Calculated properties

- NiLaSrO$_{4}$ [I4mm]: PBEsol+DMFT at 600 K smaller of the magnetic-ion shares of the valence and conduction band edge states in DMFT, taken as 0 when no gap exists or a wide band sets it 0.0 %